Relaxed structures from a DFT study of these cases:
- an O vacancy with added NH near the interface of amorphous La2O3 on amorphous SiO2
- an O vacancy near the interface of amorphous La2O3 on amorphous SiO2

They can include metastable forms and reference structures, such as a clean host or a free molecule. Learned potentials proposed many of the starting structures, and made any amorphous part.

A periodic cell (HLa36NO123Si35, charge +2), relaxed in r2SCAN:
196
Lattice="11 0 0 0 11 0 0 0 26.0342" pbc="T T T"
Si 1.197 3.964 0.093
O 4.417 5.94 0.093
O 5.788 8.191 0.087
O 0.77 8.209 0.276
La 1.19 0.818 0.368
O 7.272 0.056 0.631
La 8.63 2.989 0.745
O 9.871 0.392 0.804
O 2.656 3.708 0.825
La 10.019 6.556 0.848
O 2.847 10.349 0.944
O 0.041 3.276 1.012
La 2.476 6.912 1.195
O 5.608 3.271 1.767
O 8.722 4.995 2.179
La 7.109 8.932 2.21
O 5.228 10.366 2.264
O 0.614 5.99 2.482
O 9.427 8.326 2.703
O 1.194 0.844 2.756
O 8.655 2.101 2.801
La 6.335 1.334 3.171
La 3.392 3.49 3.166
O 2.631 7.948 3.244
La 3.008 10.381 3.292
La 10.027 10.963 3.257
La 10.476 3.828 3.624
La 6.844 5.236 3.583
O 6.217 7.552 3.75
O 3.951 1.531 4.004
La 0.259 7.483 4.216
O 7.734 10.487 4.157
O 4.5 5.104 4.497
O 1.628 3.466 4.639
O 0.535 9.867 4.836
O 10.356 1.73 4.983
O 6.793 2.747 5.003
La 4.067 7.472 5.086
O 10.527 5.443 5.337
La 1.506 1.319 5.562
O 7.445 5.806 5.651
La 7.548 8.477 5.819
O 3.359 9.907 5.781
La 8.369 1.366 6.117
O 1.909 7.235 6.088
La 5.625 4.113 6.546
La 1.668 4.921 6.595
O 5.482 8.132 6.894
La 1.357 9.315 7.065
O 9.248 8.031 7.317
O 7.482 10.459 7.274
La 9.035 5.603 7.44
O 1.802 2.561 7.497
O 8.828 3.1 7.589
O 10.704 0.203 7.71
O 3.771 4.943 7.744
La 4.965 10.375 7.651
O 5.428 2.181 8.124
O 0.193 5.014 8.359
O 6.677 5.13 8.373
O 2.822 10.172 8.553
La 10.807 2.453 8.854
La 9.193 9.952 8.91
La 4.954 6.762 9.059
La 3.423 2.815 9.247
La 7.32 3.099 9.415
O 5.311 9.205 9.716
O 9.017 1.319 9.972
H 0.955 8.238 10.238
O 8.98 4.672 10.342
O 0.017 8.511 10.284
O 1.27 3.397 10.518
La 0.734 5.637 10.544
O 3.139 5.913 10.488
N 2.894 7.358 10.728
O 2.879 1.146 10.836
La 3.069 9.82 10.818
O 6.105 6.609 11.155
O 8.626 9.784 11.335
O 4.282 3.672 11.452
O 6.689 2.413 11.649
La 6.485 8.851 11.722
La 8.698 1.156 12.203
La 8.073 5.362 12.254
Si 5.473 3.139 12.428
O 4.952 10.526 12.383
La 2.131 2.466 12.482
La 4.192 6.034 12.628
O 10.529 6.21 12.708
La 10.265 8.757 12.697
O 0.112 1.435 13.047
O 1.56 9.698 12.96
O 1.786 4.934 13.07
O 5.978 4.458 13.204
O 8.902 3.334 13.293
O 4.698 2.049 13.396
O 8.177 7.705 13.39
Si 4.808 0.44 13.685
Si 0.511 5.562 13.848
O 5.66 7.692 13.839
O 9.567 10.661 14
O 3.353 0.18 14.363
Si 2.096 10.141 14.412
Si 10.677 0.747 14.467
O 6.132 0.245 14.617
Si 7.074 7.719 14.612
Si 9.476 3.437 14.79
O 10.721 4.505 14.796
O 0.978 6.826 14.805
O 2.615 8.822 15.214
O 0.93 10.989 15.199
O 10.013 1.986 15.327
O 3.515 6.246 15.345
O 7.272 9.049 15.532
O 7.41 6.455 15.576
O 8.261 3.98 15.735
Si 2.267 7.315 15.651
Si 6.683 10.484 15.948
O 5.622 4.673 16.186
Si 7.215 5.057 16.349
Si 4.207 5.338 16.566
O 7.822 0.371 16.68
O 3.081 4.23 16.935
O 5.42 10.331 16.946
O 2.068 7.315 17.256
O 0.907 2.848 17.736
O 4.429 6.367 17.801
O 7.565 5.164 17.943
Si 8.239 1.15 18.029
O 9.843 1.318 18.165
O 7.519 2.594 18.155
Si 2.319 3.501 18.164
Si 3.289 7.405 18.337
O 3.856 8.891 18.455
Si 5.105 9.893 18.462
O 3.322 2.355 18.692
Si 10.698 2.548 18.78
O 9.704 3.827 18.931
Si 8.084 3.94 18.871
O 6.429 9.162 19.097
O 4.716 0.199 19.339
O 7.755 0.372 19.347
O 1.882 4.547 19.332
O 2.793 6.942 19.78
Si 3.658 1.289 19.855
Si 7.486 9.962 20.034
O 0.307 2.199 20.253
O 8.912 9.259 20.343
O 2.324 0.519 20.358
O 7.522 4.051 20.391
Si 2.414 5.542 20.477
Si 1 1.035 21.147
O 4.279 2.159 21.09
O 3.734 4.829 21.077
O 0.221 8.259 21.19
O 10.911 10.86 21.294
Si 10.146 9.449 21.394
O 6.673 10.264 21.397
O 1.368 5.942 21.661
Si 4.283 3.563 21.887
Si 7.338 3.832 21.967
Si 1.221 7.48 22.193
O 2.748 8.091 22.202
O 5.769 3.905 22.391
O 7.862 2.376 22.498
O 1.539 1.609 22.576
O 8.064 5.015 22.792
O 9.483 9.358 22.865
Si 6.158 10.115 22.876
O 4.611 9.694 23.121
O 3.397 3.419 23.255
Si 3.745 8.341 23.421
O 6.25 0.539 23.654
O 0.707 7.713 23.712
O 7.026 8.999 23.651
Si 2.359 2.262 23.807
O 4.776 7.159 23.792
Si 7.421 1.666 23.891
Si 8.578 8.698 23.989
O 8.795 7.123 24.191
Si 8.147 5.626 24.279
O 8.694 0.888 24.563
O 0.82 10.309 24.649
O 3.274 1.401 24.837
O 1.24 2.993 24.762
O 2.901 8.609 24.802
Si 1.198 8.8 24.868
O 6.864 2.71 24.97
O 6.652 5.806 24.955
O 9.054 4.853 25.322
Si 5.436 6.869 25.275
O 8.887 9.329 25.459
La 4.819 3.657 25.676
O 1.01 5.514 25.829
Si 8.681 10.901 25.89
La 4.734 10.469 25.952

A periodic cell (HLa36NO123Si35, charge +4), relaxed in r2SCAN:
196
Lattice="11 0 0 0 11 0 0 0 26.0342" pbc="T T T"
Si 1.192 3.969 0.063
O 5.853 8.184 0.123
O 4.489 5.939 0.158
La 1.215 0.82 0.328
O 0.803 8.223 0.283
O 7.297 0.022 0.636
La 8.665 2.969 0.734
O 9.87 0.445 0.818
O 2.672 3.76 0.766
La 10.051 6.559 0.768
O 2.908 10.379 0.926
O 0.065 3.285 1.025
La 2.496 6.887 1.145
O 5.583 3.343 1.821
O 8.742 5.035 2.103
La 7.171 8.945 2.192
O 5.272 10.346 2.302
O 0.633 5.998 2.449
O 1.21 0.827 2.718
O 9.487 8.415 2.752
O 8.553 2.202 2.884
La 3.343 3.554 3.087
La 6.298 1.309 3.21
O 2.693 7.923 3.221
La 3.028 10.357 3.237
La 10.077 10.988 3.24
La 6.752 5.251 3.294
La 10.413 3.904 3.628
O 6.325 7.549 3.821
O 3.81 1.584 3.976
La 0.34 7.519 4.151
O 7.807 10.477 4.188
O 4.533 5.061 4.519
O 1.626 3.575 4.623
O 0.66 9.909 4.827
O 10.426 1.752 4.957
La 4.133 7.473 5.065
O 6.492 2.084 5.342
O 7.518 5 5.341
O 10.586 5.535 5.311
La 1.623 1.408 5.421
La 7.623 8.585 5.763
O 3.511 9.859 5.789
La 8.442 1.261 6.105
O 1.987 7.258 6.106
La 5.61 3.907 6.42
La 1.699 4.957 6.617
O 5.598 8.037 6.905
La 1.461 9.38 6.998
La 9.028 5.482 7.153
O 9.179 7.944 7.29
O 7.504 10.396 7.316
O 1.861 2.569 7.449
O 8.883 3.003 7.612
La 5.017 10.383 7.623
O 10.711 0.044 7.814
O 3.819 4.953 7.925
O 6.777 5.079 8.195
O 5.421 2.134 8.287
O 0.081 4.913 8.257
O 2.873 10.371 8.555
La 10.852 2.286 8.779
La 5.24 6.641 8.893
La 9.152 9.827 8.946
La 3.418 2.82 9.246
La 7.358 3.074 9.386
O 5.207 9.077 9.726
O 9.002 1.32 10.006
O 2.393 7.575 9.997
H 0.687 8.373 10.185
O 10.753 8.227 10.371
O 1.143 3.425 10.514
O 8.974 4.777 10.48
La 0.167 5.502 10.474
La 3.095 10.064 10.82
O 2.841 1.266 10.936
N 3.24 7.328 10.866
O 6.048 6.531 11.204
O 8.527 9.768 11.362
O 4.19 3.835 11.479
O 6.633 2.569 11.638
La 6.429 8.812 11.734
La 8.602 1.146 12.217
O 5.041 10.628 12.313
Si 5.372 3.201 12.419
La 7.968 5.331 12.439
La 1.995 2.609 12.522
La 4.231 6.045 12.831
O 10.406 6.21 12.812
La 10.156 8.742 12.776
O 1.543 9.559 12.852
O 0.073 1.379 13.014
O 1.782 5.107 12.981
O 4.601 2.087 13.346
O 8.896 3.305 13.321
O 5.863 4.458 13.32
O 8.09 7.706 13.416
Si 4.773 0.484 13.644
Si 0.499 5.594 13.858
O 5.607 7.689 13.893
O 9.472 10.673 13.997
O 3.289 0.132 14.202
Si 2.068 10.055 14.304
Si 10.639 0.707 14.444
O 6.046 0.31 14.639
O 10.843 4.387 14.729
Si 7.027 7.755 14.672
Si 9.519 3.413 14.806
O 0.947 6.807 14.871
O 2.639 8.767 15.12
O 0.88 10.861 15.097
O 10.033 1.953 15.332
O 3.506 6.212 15.38
O 7.213 9.115 15.522
O 7.389 6.493 15.618
O 8.334 4.066 15.723
Si 2.265 7.303 15.676
Si 6.619 10.547 15.968
O 5.654 4.685 16.23
Si 7.246 5.082 16.395
Si 4.226 5.325 16.623
O 7.775 0.418 16.683
O 3.106 4.215 16.975
O 5.368 10.359 16.965
O 2.087 7.368 17.271
O 0.916 2.847 17.743
O 4.434 6.385 17.827
Si 8.233 1.17 18.04
O 7.612 5.186 17.974
O 9.84 1.328 18.144
O 7.526 2.622 18.157
Si 2.331 3.477 18.196
Si 3.296 7.423 18.372
O 3.873 8.9 18.516
Si 5.118 9.906 18.495
O 3.333 2.323 18.705
Si 10.708 2.536 18.788
Si 8.104 3.947 18.902
O 9.72 3.819 18.969
O 6.469 9.177 19.069
O 4.759 0.203 19.391
O 7.772 0.388 19.364
O 1.901 4.514 19.37
O 2.767 6.934 19.791
Si 3.679 1.282 19.886
Si 7.523 9.959 20.026
O 0.323 2.165 20.248
O 8.952 9.259 20.325
O 2.354 0.497 20.383
O 7.511 4.051 20.407
Si 2.426 5.53 20.498
O 4.283 2.176 21.114
O 3.772 4.854 21.089
Si 1.022 1.016 21.153
O 0.253 8.241 21.196
O 10.939 10.841 21.319
Si 10.175 9.429 21.389
O 6.71 10.212 21.402
O 1.387 5.919 21.692
Si 4.297 3.582 21.901
Si 7.342 3.842 21.983
Si 1.247 7.462 22.203
O 2.783 8.057 22.224
O 5.779 3.901 22.44
O 7.88 2.395 22.525
O 1.558 1.609 22.577
O 8.07 5.04 22.786
O 9.502 9.324 22.859
Si 6.195 10.091 22.879
O 4.649 9.668 23.147
O 3.396 3.452 23.268
Si 3.78 8.315 23.437
O 6.273 0.526 23.646
O 0.731 7.711 23.724
O 7.059 8.998 23.695
Si 2.371 2.273 23.797
O 4.81 7.139 23.838
Si 7.436 1.657 23.896
Si 8.615 8.689 24.004
O 8.826 7.113 24.247
Si 8.178 5.612 24.28
O 8.713 0.881 24.566
O 0.85 10.309 24.647
O 3.297 1.425 24.835
O 1.23 2.978 24.756
O 2.931 8.598 24.819
Si 1.229 8.8 24.864
O 6.872 2.67 25.01
O 6.694 5.785 24.989
O 9.093 4.807 25.295
Si 5.493 6.863 25.31
O 8.951 9.329 25.472
La 4.835 3.665 25.631
O 0.997 5.518 25.788
La 4.784 10.469 25.916
Si 8.709 10.899 25.889

A periodic cell (HLa36NO123Si35), relaxed in r2SCAN:
196
Lattice="11 0 0 0 11 0 0 0 26.0342" pbc="T T T"
O 4.545 5.772 0
Si 1.343 3.901 0.062
La 4.885 10.452 0.061
O 5.715 8.098 0.263
O 0.925 8.204 0.348
La 1.321 0.875 0.468
O 7.395 10.838 0.567
O 9.958 0.442 0.804
La 8.692 2.99 0.759
O 2.714 3.358 0.82
O 0.098 3.307 0.911
La 10.305 6.446 0.892
O 2.996 10.452 1.08
La 2.791 7.021 1.378
O 6.086 3.259 1.527
O 8.751 4.989 2.164
La 7.236 8.977 2.44
O 5.368 10.558 2.425
O 0.877 6.09 2.579
O 9.508 8.309 2.566
O 8.588 2.043 2.835
La 6.44 5.303 2.792
O 1.285 0.942 2.921
O 4.082 5.719 2.918
La 10.038 0.044 3.278
La 2.703 3.809 3.308
La 6.343 1.518 3.432
O 2.689 8.286 3.381
La 3.116 10.613 3.472
O 6.375 7.483 4.005
O 4.06 2.204 4.078
La 9.636 3.908 4.181
La 0.193 7.585 4.206
O 7.887 10.295 4.322
O 6.961 4.02 4.554
O 0.986 3.644 4.863
O 0.319 9.856 4.914
O 10.098 1.656 5.027
La 3.993 7.142 4.954
O 3.563 4.913 5.597
O 10.009 5.785 5.602
O 6.247 1.367 5.792
La 1.218 1.502 5.792
O 3.001 10.694 5.933
La 7.381 8.542 6.044
O 1.795 7.363 6.089
La 5.31 3.472 6.183
La 8.446 1 6.461
La 1.411 5.12 6.742
O 5.227 8.183 6.832
La 1.307 9.444 7.069
O 8.698 3.088 7.565
O 7.352 10.299 7.615
La 4.861 10.63 7.597
O 10.556 0.145 7.719
O 1.486 2.786 7.729
La 8.768 5.59 7.732
O 8.812 7.903 7.752
O 6.235 4.966 8.05
O 4.974 2.052 8.294
O 10.877 5.202 8.56
O 2.79 10.1 8.633
O 2.874 5.465 8.854
La 4.824 6.828 9.03
La 10.54 2.794 9.191
La 9.236 9.781 9.154
La 6.99 2.966 9.263
La 3.151 3.03 9.396
O 5.182 9.172 9.77
O 8.823 1.357 10.031
O 8.577 4.52 10.116
La 1.071 6.107 10.398
O 10.927 8.441 10.454
O 1.107 3.705 10.746
La 3.002 9.996 10.841
O 2.667 1.331 10.948
O 6.129 6.558 11.091
N 3.14 7.406 11.249
O 8.455 9.823 11.424
O 6.499 2.436 11.567
O 4.154 3.851 11.574
La 6.341 8.82 11.691
H 2.49 7.732 11.987
La 8.051 5.351 12.109
La 8.461 1.126 12.227
Si 5.384 3.207 12.435
O 4.954 10.653 12.386
La 1.96 2.642 12.612
La 10.259 8.75 12.626
O 10.675 6.255 12.659
La 4.263 6.069 12.876
O 10.978 1.449 12.96
O 1.579 9.696 13.005
O 8.828 3.364 13.24
O 6.04 4.46 13.212
O 1.948 5.043 13.298
O 4.629 2.135 13.446
O 8.185 7.603 13.362
Si 4.784 0.524 13.709
Si 0.559 5.63 13.87
O 5.687 7.716 13.924
O 9.494 10.68 14.016
O 3.37 0.184 14.431
Si 10.594 0.784 14.402
Si 2.067 10.201 14.446
O 6.131 0.347 14.633
Si 7.146 7.744 14.608
Si 9.436 3.484 14.72
O 10.714 4.508 14.704
O 0.924 6.852 14.942
O 0.9 0.119 15.144
O 9.958 2.038 15.276
O 2.505 8.909 15.341
O 3.512 6.38 15.445
O 7.371 9.136 15.428
O 8.257 4.058 15.7
O 7.45 6.569 15.694
Si 2.21 7.388 15.757
Si 6.718 10.517 15.909
O 5.635 4.783 16.188
Si 7.242 5.128 16.366
Si 4.228 5.437 16.617
O 7.819 0.391 16.715
O 5.454 10.248 16.89
O 3.108 4.321 16.97
O 2.076 7.369 17.374
O 0.968 2.899 17.74
O 4.469 6.427 17.875
O 7.598 5.164 17.962
Si 8.288 1.155 18.051
O 9.897 1.34 18.13
O 7.564 2.595 18.188
Si 2.375 3.55 18.19
Si 3.324 7.452 18.423
Si 5.19 9.897 18.438
O 3.913 8.931 18.543
O 3.405 2.397 18.646
Si 10.754 2.559 18.766
O 9.758 3.835 18.926
Si 8.135 3.947 18.886
O 6.53 9.179 19.047
O 4.843 0.252 19.257
O 7.864 0.368 19.389
O 1.952 4.557 19.398
Si 3.768 1.319 19.793
O 2.85 6.959 19.86
Si 7.599 9.925 20.02
O 0.377 2.181 20.224
O 9.04 9.211 20.25
O 2.433 0.537 20.27
O 7.6 4.074 20.406
Si 2.505 5.545 20.55
O 4.4 2.172 21.021
Si 1.105 1.009 21.086
O 3.85 4.833 21.087
O 0.321 8.207 21.222
O 0.045 10.805 21.172
Si 10.252 9.414 21.333
O 6.808 10.12 21.408
O 1.487 5.935 21.759
Si 4.39 3.543 21.877
Si 7.444 3.823 21.988
Si 1.328 7.487 22.272
O 2.851 8.101 22.262
O 5.871 3.868 22.393
O 1.635 1.543 22.521
O 8.009 2.366 22.462
O 8.149 5.01 22.805
O 9.54 9.418 22.773
Si 6.292 10.091 22.905
O 4.739 9.694 23.12
O 3.479 3.349 23.204
Si 3.861 8.367 23.476
O 6.371 0.559 23.576
Si 2.444 2.192 23.774
O 4.901 7.188 23.826
O 0.811 7.771 23.774
O 7.161 9.033 23.761
Si 7.56 1.653 23.862
O 8.985 7.131 24.028
Si 8.744 8.707 23.959
Si 8.31 5.668 24.273
O 8.798 0.845 24.546
O 1.336 2.974 24.685
O 0.957 10.346 24.742
O 3.365 1.332 24.787
O 6.997 2.719 24.904
O 3.032 8.662 24.852
O 6.865 5.94 25
Si 1.324 8.831 24.963
O 9.224 4.881 25.294
Si 5.527 6.824 25.309
O 9.176 9.309 25.393
La 4.865 3.493 25.698
O 1.358 5.477 25.905
Si 8.83 10.841 25.872

A periodic cell (HLa36NO123Si35, charge +1, net moment 1 μB), relaxed in r2SCAN:
196
Lattice="11 0 0 0 11 0 0 0 26.0342" pbc="T T T"
O 4.554 5.783 0.023
La 4.903 10.459 0.013
Si 1.348 3.894 0.056
O 5.737 8.103 0.262
O 0.928 8.203 0.325
La 1.33 0.86 0.44
O 7.409 10.836 0.559
La 8.701 2.983 0.742
O 9.968 0.447 0.797
O 2.727 3.358 0.806
O 0.109 3.305 0.92
La 10.313 6.447 0.86
O 3.015 10.435 1.049
La 2.788 7.044 1.357
O 6.067 3.271 1.535
O 8.75 5.006 2.146
La 7.241 9 2.431
O 5.384 10.587 2.408
O 0.868 6.108 2.568
O 9.523 8.378 2.592
O 8.585 2.045 2.834
La 6.443 5.319 2.776
O 1.295 0.927 2.922
O 4.087 5.756 2.932
La 10.041 0.05 3.26
La 2.725 3.85 3.258
La 6.339 1.546 3.416
O 2.651 8.301 3.372
La 3.148 10.605 3.419
O 6.377 7.508 4.011
O 4.036 2.246 4.116
La 9.669 3.929 4.133
La 0.203 7.616 4.193
O 7.887 10.326 4.335
O 6.959 4.013 4.542
O 1.017 3.686 4.814
La 3.988 7.184 4.949
O 10.134 1.694 5.016
O 0.293 9.892 4.966
O 3.58 4.98 5.644
O 10.033 5.779 5.599
La 1.279 1.538 5.683
O 6.202 1.337 5.809
O 3.054 10.652 5.873
La 7.37 8.544 6.04
O 1.788 7.407 6.12
La 5.306 3.488 6.161
La 8.446 0.986 6.398
La 1.409 5.142 6.71
O 5.23 8.18 6.853
La 1.328 9.513 7.058
La 4.859 10.722 7.495
O 8.694 3.048 7.574
O 7.346 10.323 7.629
O 1.539 2.793 7.659
La 8.761 5.562 7.705
O 10.537 0.21 7.772
O 8.745 7.874 7.778
O 6.246 4.972 8.027
O 4.979 2.086 8.29
O 10.872 5.16 8.542
O 2.784 10.369 8.605
O 2.865 5.49 8.933
La 4.874 6.773 8.956
La 10.57 2.658 9.082
La 9.22 9.779 9.143
La 7.01 2.945 9.269
La 3.146 3.033 9.379
O 4.995 9.029 9.872
O 8.842 1.355 10.05
O 8.517 4.577 10.109
La 0.966 6.037 10.361
O 10.927 8.431 10.428
O 1.068 3.658 10.713
La 2.938 10.102 10.798
O 2.668 1.347 10.968
O 6.045 6.532 11.164
N 3.009 7.429 11.372
O 8.426 9.803 11.399
O 6.479 2.35 11.556
O 4.164 3.826 11.578
La 6.317 8.809 11.716
La 8.059 5.336 12.122
H 2.466 7.913 12.114
La 8.474 1.112 12.237
Si 5.378 3.135 12.425
O 4.88 10.603 12.385
La 1.921 2.676 12.614
La 10.243 8.741 12.605
O 10.636 6.24 12.654
La 4.355 5.982 12.933
O 0.018 1.389 12.969
O 1.59 9.653 12.99
O 8.858 3.344 13.223
O 6.061 4.37 13.218
O 1.965 5.12 13.171
O 8.176 7.608 13.345
O 4.595 2.091 13.436
Si 4.75 0.482 13.713
Si 0.573 5.625 13.829
O 5.692 7.68 13.941
O 9.485 10.649 13.995
Si 10.603 0.729 14.405
Si 2.067 10.144 14.446
O 3.348 0.152 14.456
O 6.12 0.305 14.602
O 10.817 4.414 14.625
Si 7.162 7.736 14.616
Si 9.484 3.451 14.698
O 0.933 6.801 14.938
O 0.877 0.021 15.156
O 9.971 1.997 15.26
O 2.535 8.84 15.305
O 3.526 6.309 15.433
O 7.374 9.127 15.428
O 8.333 4.073 15.681
O 7.489 6.556 15.681
Si 2.231 7.329 15.748
Si 6.717 10.512 15.902
O 5.681 4.766 16.168
Si 7.29 5.114 16.359
Si 4.265 5.392 16.622
O 7.822 0.4 16.683
O 5.461 10.249 16.889
O 3.157 4.267 16.973
O 2.1 7.321 17.36
O 0.983 2.882 17.724
O 4.499 6.4 17.863
Si 8.298 1.145 18.032
O 7.634 5.151 17.953
O 9.907 1.325 18.11
O 7.579 2.588 18.176
Si 2.394 3.514 18.19
Si 3.348 7.422 18.41
Si 5.201 9.876 18.434
O 3.926 8.905 18.515
O 3.406 2.352 18.657
Si 10.771 2.537 18.753
O 9.777 3.813 18.929
Si 8.156 3.932 18.886
O 6.542 9.154 19.035
O 4.854 0.218 19.272
O 7.869 0.346 19.36
O 1.971 4.535 19.384
Si 3.776 1.283 19.808
O 2.875 6.935 19.848
Si 7.613 9.905 20.002
O 0.401 2.154 20.205
O 9.055 9.196 20.235
O 2.448 0.497 20.291
O 7.608 4.065 20.401
Si 2.521 5.523 20.538
O 4.409 2.146 21.031
Si 1.114 0.987 21.086
O 3.865 4.811 21.077
O 0.342 8.195 21.202
O 0.045 10.793 21.18
Si 10.264 9.394 21.321
O 6.827 10.103 21.395
O 1.502 5.918 21.744
Si 4.4 3.524 21.873
Si 7.451 3.819 21.983
O 2.872 8.081 22.25
Si 1.346 7.472 22.252
O 5.879 3.851 22.396
O 1.636 1.54 22.518
O 8.023 2.367 22.463
O 8.147 5.013 22.802
O 9.551 9.381 22.762
Si 6.31 10.076 22.89
O 4.757 9.679 23.117
O 3.486 3.345 23.203
Si 3.877 8.351 23.465
O 6.387 0.544 23.566
Si 2.448 2.187 23.765
O 4.916 7.176 23.832
O 0.824 7.759 23.754
O 7.174 9.021 23.757
Si 7.57 1.644 23.854
Si 8.756 8.693 23.958
O 8.992 7.117 24.065
Si 8.312 5.652 24.275
O 8.813 0.844 24.539
O 1.338 2.963 24.686
O 0.967 10.34 24.723
O 3.37 1.326 24.781
O 3.041 8.652 24.838
O 6.999 2.697 24.909
Si 1.334 8.823 24.936
O 6.868 5.915 25.014
O 9.232 4.857 25.287
Si 5.541 6.823 25.317
O 9.192 9.308 25.387
La 4.876 3.508 25.668
O 1.36 5.472 25.905
Si 8.843 10.839 25.861

A periodic cell (HLa36NO123Si35, charge +2), relaxed in r2SCAN:
196
Lattice="11 0 0 0 11 0 0 0 26.0342" pbc="T T T"
Si 1.365 3.88 0.07
O 4.596 5.78 0.075
O 5.755 8.111 0.271
O 0.927 8.182 0.338
La 1.332 0.846 0.436
O 7.406 10.856 0.578
La 8.714 2.977 0.715
O 9.969 0.44 0.806
O 2.737 3.347 0.83
La 10.331 6.412 0.827
O 0.113 3.31 0.931
O 3.02 10.443 1.071
La 2.797 7.032 1.363
O 6.061 3.257 1.534
O 8.752 5.014 2.136
La 7.23 8.998 2.407
O 5.387 10.577 2.414
O 0.869 6.081 2.579
O 9.533 8.433 2.647
La 6.429 5.32 2.734
O 8.611 2.057 2.825
O 4.071 5.734 2.949
O 1.299 0.915 2.963
La 10.038 0.021 3.256
La 2.73 3.818 3.287
La 6.367 1.549 3.37
O 2.651 8.293 3.385
La 3.172 10.609 3.436
O 6.364 7.511 3.997
O 4.038 2.173 4.136
La 9.659 3.933 4.12
La 0.204 7.593 4.185
O 7.876 10.351 4.33
O 6.945 4.019 4.512
O 1.01 3.646 4.831
O 10.096 1.676 5.021
La 3.985 7.175 4.954
O 0.31 9.894 4.981
O 3.569 4.937 5.619
O 10.042 5.767 5.6
La 1.241 1.498 5.736
O 6.218 1.357 5.776
O 3.017 10.599 5.91
La 7.366 8.561 6.008
O 1.786 7.385 6.122
La 5.335 3.529 6.178
La 8.428 1.007 6.41
La 1.397 5.119 6.722
O 5.223 8.202 6.843
La 1.295 9.458 7.087
O 8.672 3.077 7.557
O 7.344 10.341 7.625
La 4.843 10.659 7.58
O 10.508 0.185 7.703
O 1.469 2.786 7.687
La 8.753 5.587 7.72
O 8.761 7.903 7.734
O 6.245 4.996 8.012
O 4.981 2.082 8.271
O 10.878 5.218 8.563
O 2.712 10.402 8.623
O 2.875 5.443 8.878
La 4.84 6.791 8.991
La 10.527 2.743 9.149
La 9.214 9.784 9.149
La 6.995 2.946 9.275
La 3.123 2.992 9.38
O 5.04 9.149 9.757
O 8.818 1.356 10.033
O 8.549 4.547 10.092
La 1.014 6.067 10.388
O 10.94 8.456 10.411
O 1.077 3.676 10.719
La 2.91 10.067 10.824
O 2.634 1.332 10.981
O 6.084 6.574 11.093
N 3.115 7.442 11.18
O 8.417 9.811 11.392
O 4.143 3.84 11.546
O 6.476 2.393 11.556
La 6.314 8.832 11.7
H 2.477 7.776 11.929
La 8.048 5.351 12.112
La 8.455 1.127 12.243
Si 5.359 3.175 12.412
O 4.883 10.63 12.364
La 1.923 2.683 12.643
O 10.628 6.259 12.638
La 10.231 8.752 12.616
La 4.301 6.038 12.884
O 0.002 1.416 12.958
O 1.571 9.652 12.978
O 8.837 3.36 13.209
O 6.025 4.432 13.183
O 1.945 5.13 13.159
O 8.155 7.614 13.327
O 4.586 2.121 13.419
Si 4.741 0.507 13.695
Si 0.557 5.642 13.823
O 5.673 7.702 13.895
O 9.476 10.666 13.975
O 3.324 0.179 14.412
Si 10.59 0.749 14.395
Si 2.053 10.156 14.43
O 6.099 0.33 14.597
O 10.795 4.432 14.61
Si 7.135 7.747 14.597
Si 9.462 3.47 14.689
O 0.922 6.824 14.921
O 0.865 0.037 15.137
O 9.949 2.013 15.246
O 2.53 8.858 15.29
O 3.512 6.323 15.413
O 7.351 9.147 15.388
O 8.309 4.096 15.659
O 7.447 6.573 15.669
Si 2.221 7.346 15.738
Si 6.698 10.525 15.894
O 5.659 4.768 16.156
Si 7.263 5.128 16.352
Si 4.244 5.399 16.605
O 7.808 0.403 16.678
O 5.446 10.248 16.879
O 3.132 4.276 16.952
O 2.088 7.338 17.348
O 0.97 2.886 17.718
O 4.478 6.403 17.848
O 7.617 5.157 17.942
Si 8.286 1.149 18.028
O 9.895 1.332 18.101
O 7.566 2.593 18.166
Si 2.382 3.522 18.178
Si 3.334 7.429 18.404
Si 5.19 9.882 18.429
O 3.917 8.909 18.512
O 3.401 2.365 18.645
Si 10.758 2.544 18.748
O 9.762 3.821 18.92
Si 8.142 3.938 18.876
O 6.533 9.163 19.031
O 4.844 0.227 19.261
O 7.864 0.351 19.359
O 1.966 4.541 19.375
Si 3.768 1.294 19.796
O 2.861 6.941 19.843
Si 7.602 9.911 20.003
O 0.386 2.164 20.203
O 2.439 0.512 20.285
O 9.041 9.201 20.255
O 7.595 4.066 20.394
Si 2.509 5.528 20.53
O 4.401 2.154 21.024
Si 1.104 0.997 21.078
O 3.849 4.817 21.085
O 0.34 8.207 21.215
O 0.037 10.802 21.182
Si 10.259 9.403 21.328
O 6.807 10.112 21.395
O 1.491 5.92 21.74
Si 4.393 3.528 21.868
Si 7.441 3.821 21.974
Si 1.342 7.469 22.253
O 2.873 8.071 22.266
O 5.871 3.857 22.399
O 1.627 1.542 22.52
O 8.01 2.368 22.465
O 8.141 5.015 22.797
O 9.562 9.389 22.781
Si 6.309 10.063 22.893
O 3.49 3.336 23.211
O 4.759 9.665 23.152
Si 3.876 8.335 23.481
O 6.393 0.526 23.587
O 7.176 8.997 23.746
Si 2.449 2.178 23.761
O 0.826 7.746 23.765
Si 7.565 1.643 23.853
O 4.908 7.155 23.859
Si 8.759 8.689 23.961
O 9.011 7.114 24.084
Si 8.32 5.65 24.266
O 8.814 0.861 24.557
O 1.349 2.951 24.704
O 0.965 10.323 24.747
O 3.366 1.311 24.782
O 6.991 2.696 24.911
O 3.041 8.639 24.859
Si 1.333 8.804 24.946
O 6.887 5.916 25.026
O 9.244 4.842 25.271
Si 5.56 6.822 25.334
O 9.17 9.309 25.4
La 4.874 3.508 25.645
O 1.382 5.46 25.916
Si 8.838 10.843 25.868
La 4.893 10.462 26.028
